DFT results

TiW (space group Cmmm) was studied in r2SCAN+rVV10 (remark: doubtful: it includes the strain energy of another functional's geometry), where its energy relative to the Fd-3m order equals 25.68 meV/atom.